Calculations on ScCuGe [P-62m, no. 189] with r²SCAN+SOC (remark: doubtful: it includes the strain energy of another functional's geometry) yield a formation enthalpy of -0.72 eV/atom.
With RPA@r²SCAN, we obtain for InGaO3 [Cmc21] a formation enthalpy of -1.93 eV/atom.
Calculations on Ag₂SbTe₂Se [Cmc2₁, no. 36] with r²SCAN+rVV10 (remark: doubtful: it includes the strain energy of another functional's geometry) yield a formation enthalpy of -0.03 eV/atom.
With rev-vdW-DF2, we obtain for Hf₄Ti₂SiGe₃ [Cm, no. 8] (remark: doubtful: it includes the strain energy of another functional's geometry) a formation enthalpy of -0.62 eV/atom.
Calculations on Cu₃InTiSe₄ [P-43m, no. 215] with WC (remark: doubtful: it includes the strain energy of another functional's geometry) yield a formation enthalpy of -0.39 eV/atom.
Calculations on Mo₃Ga₂B₂ [Immm, no. 71] with DFT-LDA (remark: doubtful: it includes the strain energy of another functional's geometry) yield a formation enthalpy of 0.07 eV/atom.
Calculations on Rb₂CaBr₄ [C2/m, no. 12] with r2SCAN meta-GGA yield a formation enthalpy of -2.25 eV/atom.
With PET-OMat-S (machine-learned potential), we obtain for PrMn₂Ge₂ [I4/mmm, no. 139] a formation enthalpy of -0.48 eV/atom.